## ordered P2S1.5Se1.5 (Cm), neutral sulfur vacancy defect (VS) (2-fold site), 30-atom supercell, elemental reference states
PET-OMAD-S (machine-learned potential) results
remark: doubtful: it includes the strain energy of another functional's geometry
defect formation energy: 1.4 eV